compound & system & theory & remark & result \\
\hline
a-SiO$_2$ (4.1 OH/nm²) & MoO2Br2 adsorbed on a full inhibitor layer of (dimethylamino)trimethylsilane (bound by SiMe3(NMe2) + H* → SiC3H9* + C2H7N; 2.8 per nm²), less one molecule per cell,, in-plane cell area 1.45 nm² & transition-state theory on HSE06-D3(BJ)//r²SCAN+rVV10 & not checked against measurements; one patch of a glass that a learned potential made; the slab has a lower form; with estimated vibrations & log10 of the first-order rate constant for molecular desorption in s⁻¹ at 250 °C 11.4; log10 of the first-order rate constant for molecular desorption in s⁻¹ at 400 °C 12.7 \\
β-Si3N4(0001) with 6.0 OH and 6.0 NH per nm², carrying the product of O-H* + MoCl5 → O-MoCl4* + HCl & H2 adsorbed, 1.50 nm² cell & transition-state theory on optB88-vdW//r²SCAN+rVV10 & not checked against measurements; the precursor's own reaction is doubtful; the slab has a lower form & log10 of the first-order rate constant for molecular desorption in s⁻¹ at 150 °C 12.2; log10 of the first-order rate constant for molecular desorption in s⁻¹ at 250 °C 12.1; log10 of the first-order rate constant for molecular desorption in s⁻¹ at 350 °C 12.0; log10 of the first-order rate constant for molecular desorption in s⁻¹ at 450 °C 11.9 \\
W (110), bare & tricarbonyl(cycloheptatriene)molybdenum adsorbed on a full inhibitor layer of acetic acid (bound by AcOH → C2H3O2* + ½ H2; 7.4 per nm²), less one molecule per cell,, in-plane cell area 1.48 nm² & transition-state theory on r²SCAN+rVV10 & not checked against measurements; with estimated vibrations & log10 of the first-order rate constant for molecular desorption in s⁻¹ at 150 °C 12.8 \\
bare TiN(100) slab & MoO2Cl2 adsorbed on a full inhibitor layer of 1-hexyne (bound by BuCCH → C6H9* + ½ H2; 5.6 per nm²), in-plane cell area 1.78 nm² & transition-state theory on optB88-vdW//r²SCAN+rVV10 & not checked against measurements; with estimated vibrations & log10 of the first-order rate constant for molecular desorption in s⁻¹ at 250 °C 12.0; log10 of the first-order rate constant for molecular desorption in s⁻¹ at 400 °C 13.0 \\